Formula; Symmetry; Case; Method; Remark; Effective mass of electrons [m_e]
tetragonal GaAl₂AsSb₂; I4̄m2; -; PBEsol+D3(BJ); -; 0.05
monoclinic gallium monosulfide (GaS); C2/m; -; TASK; -; 0.84
monoclinic AsSb₂P₃; Cm; -; r2SCAN-L; doubtful; 0.25
monoclinic Mg₆STe₃Se₂; C2/m; -; AM05; doubtful; 0.26
monoclinic SnPt₂O₆; C2/m; 2D sheet, number of layers: 1; PBEsol; doubtful; 1.46
trigonal MgCd₂Hf₃N₆; P31m; -; N12-SX; -; 0.34
monoclinic BaSrMgSi₂O₇; P2₁; -; LMBJ; -; 0.58
K2TeI4; I4/mmm; -; r²SCAN; -; 0.48
trigonal BaIrSbO₆; P312; -; r²SCAN; doubtful; 3.36
triclinic CsK₃H₄S₂Se₂; P1; -; r²SCAN; -; 0.40
rhombohedral Ag₃VS₃Se; R3m; -; LDA; doubtful; 1.80
monoclinic Y₄Sc₃GaC₄O₄; Pm; -; PBEsol; -; 0.38